At the transition-state theory on optB88-vdW//r2SCAN+rVV10 level, the reaction O-H* + Ru(EtCp)2 → O-Ru(EtCp)* + EtCpH (Ru(EtCp)2 = bis(ethylcyclopentadienyl)ruthenium) on aminated monoclinic HfO2(001), with 3.8 bridging NH2 and 3.8 bridging OH per nm² (1.06 nm² cell, gas at 10 Pa) (remark: r2SCAN+rVV10 missed its lab check on sticking probabilities; a higher saddle may lie on the way; crowded by its periodic images; the slab has a lower form) shows a log10 of the net rate per site in s⁻¹ at 150 °C, for this reaction in the absence of competing ones of -13.8, a log10 of the net rate per site in s⁻¹ at 250 °C, for this reaction in the absence of competing ones of -11.3, a log10 of the net rate per site in s⁻¹ at 350 °C, for this reaction in the absence of competing ones of -9.6 and a log10 of the net rate per site in s⁻¹ at 450 °C, for this reaction in the absence of competing ones of -8.4.